| formula | space group | theory | remark | ΔHf [eV/atom] | experiment |
|---|---|---|---|---|---|
| Ba2HfSe4 | I4/mmm | OFR2 | - | -1.9 | - |
| TiHfGe2Te2 | P4mm | rMS-RPBEl | - | -0.7 | - |
| Ge3Si5 | R3m | r2SCAN+rVV10 | doubtful: it includes the strain energy of another functional's geometry | 0.0 | - |
| Zn2HgBeMg2Te6 | C2 | optPBE-vdW | - | -0.5 | - |
| HfZr2WN4 (hafnium zirconium tungsten nitride) | P2/m | DFT-LDA | doubtful: it includes the strain energy of another functional's geometry | -1.7 | - |
| CuZn2Ga intermetallic | P6_3/mmc | DFT (PBEsol) | - | 0.0 | - |
| CoAu2In2 | P3m1 | RPA@PBEsol | doubtful: it includes the strain energy of another functional's geometry | 0.0 | - |
| Ga5Al2As4Sb3 | R3m | DFT (PBEsol) | - | -0.2 | - |
| InYP2O8 | I-4m2 | DFT (PBEsol) | - | -2.6 | - |
| sodium monouranate | I4/mmm | r2SCAN+D3(BJ) | - | -2.7 | Na2UO4 (α, Pbam): formation enthalpy -1892.4 kJ/mol (298.15 K, solution calorimetry) |
| W2IrCu intermetallic | I4/mmm | TPSS | doubtful: it includes the strain energy of another functional's geometry | 0.2 | - |
| La2Sc2AlN5 | R3m | optB86b-vdW | doubtful: it includes the strain energy of another functional's geometry | -1.5 | - |
| Y3InN (yttrium indium nitride) | Pm-3m | r2SCAN meta-GGA | - | -1.2 | - |
| Zr2MoPd intermetallic | P4/mmm | BEEF-vdW | - | -0.4 | - |
| Ca3CuAl3Ge2 | P-62m | HSE06 hybrid DFT | doubtful: it includes the strain energy of another functional's geometry | -0.5 | - |
| Zn5Se2Te3 | I-4m2 | r2SCAN+D4 | doubtful: it includes the strain energy of another functional's geometry | -0.6 | - |
| Cu2CoGeSe4 | I-42m | SCAN+rVV10 | doubtful: it includes the strain energy of another functional's geometry | -0.3 | - |
| HfCrN (hafnium chromium nitride) | P4/nmm | RPA@r2SCAN | - | -1.2 | - |
| KIBr2 | P63/mmc | SCAN | - | -1.2 | - |
| Ti2Si | P-62m | HSE06 hybrid DFT | doubtful: it includes the strain energy of another functional's geometry | -0.7 | - |
| AlGa2SbAs2 | C222 | DFT (PBEsol) | - | 0.0 | - |
| ScInO3 (scandium indium oxide) | Pnma | r2SCAN+D3(BJ) | - | -2.8 | - |
| Ta5NbSi4 (tantalum niobium silicide) | P4/m | HSE06 hybrid DFT | - | -0.7 | - |
| Ca2Mn4PbGe3 (calcium manganese lead germanide) | Amm2 | PET-OMat-S (machine-learned potential) | - | -0.2 | - |
| lutetium digermanate | C2/m | r2SCAN meta-GGA | - | -2.8 | - |
| ZrHf3CN3 | Pm-3m | PET-OMAD-S (machine-learned potential) | - | -1.8 | - |
| OsK2O2Cl4 | I4/mmm | HSE06 hybrid DFT | - | -1.3 | - |
| Li2GaF5 | P4/mmm | PBEsol+D3(BJ) | - | -2.5 | - |
| Ru2LaSiP | I4mm | r2SCAN meta-GGA | - | -1.1 | - |
| Pt2Sn2S2Te5Se | Cm | r2SCAN meta-GGA | doubtful: it relaxed to a cell whose proportions differ from the given one's by over 8% | -0.3 | - |
| In3GaP3As | Cm | MACE-MPA-0 (machine-learned potential) | - | -0.3 | - |
| La2RuRhGe2 | P-4m2 | PET-OMat-S (machine-learned potential) | - | -0.8 | - |